Calculations on fluorite-type platinum dialuminide with PET-OMAD-S (machine-learned potential) (remark: without LO-TO splitting) yield a top optical phonon of 295 cm-1. With r²SCAN, we obtain for tetragonal Ti₂Ag [I4/mmm] ([100] axis strained uniaxially by -1%) a density of states within about 0.2 eV of the Fermi level of 0.642 states/eV per atom, a mean Fermi velocity of 3.506 10⁵ m/s, an energy relative to the unstrained cell of 0.854 meV/atom and a uniaxial stress, positive in tension of -1.085 GPa. Calculations on Mg2SeTe [R3m] with WC yield an energy of formation of -1.02 eV/atom. With LDA, we obtain for La4Ni2Zn2BC [I4/mmm] a volume of 20.6 Å³/atom. With HSEsol, we obtain for MnCuPtAu [Pmmm] (on the lattice of MnIrPtAu) a calculated band gap of 0.00 eV. With AM05, we obtain for tetragonal SrLa₂S₂F₄ [I4/mmm] (+1% biaxial strain in (001), no Poisson relaxation) a calculated smallest direct gap of 1.776 eV. With PBEsol, we obtain for rhombohedral RbCd₂BO₃Cl₂ [R32] a mean electronic relative permittivity of 2.566, a long-wavelength refractive index (mean over directions) of 1.602 and a birefringence (extraordinary less ordinary index) of -0.009. With r²SCAN, we obtain for tetragonal Mg₂Nb₂Zr [I4/mmm] a density of 5.365 g/cm³, a mean distance to the nearest neighbour of 2.883 Å, a lattice constant a of 2.883 Å, a lattice constant c of 24.26 Å and a mean distance from the Nb site to its 12 nearest neighbours of 3.060 Å. With PBEsol, we obtain for rhombohedral La₂Sn₂Te [R-3m] (remark: without LO-TO splitting) a top optical phonon of 167 cm-1. Calculations on tetragonal MgInAlSe₄ [I-4] ((110)-plane biaxial strain: +1%) with PBEsol yield a static permittivity of 9.2. Calculations on hexagonal NbNi₂ [P6/mmm] with MACE-MPA-0 (machine-learned potential) yield an elastic constant C44 of 47.07 GPa, a Poisson's ratio (Hill average) of 0.357, a longitudinal speed of sound in a polycrystal of 5.846 km/s, a transverse speed of sound in a polycrystal of 2.758 km/s and an elastic Debye temperature of 390.8 K. With r2SCAN+D3(BJ), we obtain for orthorhombic KLaTi₂O₆ [Imm2] an energy of formation of -3.36 eV/atom. With vdW-DF3-opt1, we obtain for trigonal YHfNbO₆ [P-31c] a mean electron mass of 1.47 m_e. Calculations on orthorhombic MgCdZnSe₃ [Imm2] with PBEsol (remark: doubtful) yield a mean electronic relative permittivity of 6.481 and a long-wavelength refractive index (mean over directions) of 2.546. With PBEsol+DMFT, we obtain for tetragonal TiRh₂Li [P4/mmm] (using the TiRh₂Zn cell parameters) a largest lasting moment of a d shell in the paramagnet of 0.074 μB, a largest instantaneous moment of a d shell of 1.543 μB and a mass enhancement of the quasiparticles of 1.128. With r²SCAN, we obtain for tetragonal Na₃H₂At [I4/mmm] a volume of 21.1 Å³/atom. Calculations on orthorhombic KCuS [Cmcm] with PBEsol yield a transverse speed of sound in a polycrystal of 2.879 km/s and an elastic Debye temperature of 344.8 K. Calculations on monoclinic SbS₂ [C2] with PET-OMat-S+D3(BJ) (machine-learned potential) (remark: without LO-TO splitting) yield a top optical phonon of 467 cm-1. Calculations on Ba2AuO2Cl [R-3m] (+2% biaxial strain in the (11-20) plane, other dimensions held) with HSE06 yield a calculated band gap of 3.59 eV. With PBEsol, we obtain for tetragonal BaAg₂Sn₂ [I4/mmm] ((100)-plane biaxial strain: +1.5%) a lattice constant c of 11.54 Å, a density of 7.392 g/cm³, a mean distance to the nearest neighbour of 2.961 Å, a shortest distance from Sn to its first shell of neighbours of 2.778 Å, a longest distance from Sn to its first shell of neighbours of 2.907 Å and a strain normal to the (100) plane of -0.977 %. As measured, unstrained BaAg2Sn2 (ThCr2Si2 type, I4/mmm) has a = 4.81, c = 11.35 Å (X-ray diffraction) and a density of 7.47 g/cm³ (X-ray density, X-ray diffraction). Calculations on Al4PAsSb2 [R3m] with SOGGA11 (remark: doubtful: the gap is so narrow that the bands may be crossed or inverted) yield a calculated band gap of 0.04 eV. Calculations on orthorhombic Zr₂Zn₃In [Pmm2] with r²SCAN yield a calculated band gap of 0.00 eV. Calculations on hexagonal La₃PdAl₃Si₂ [P-62m] with PBEsol yield a phonon-limited resistivity at 300 K of 93.1 μΩ cm. With SOGGA11, we obtain for Nb4C2PS [P-6m2] a volume of 13.6 Å³/atom.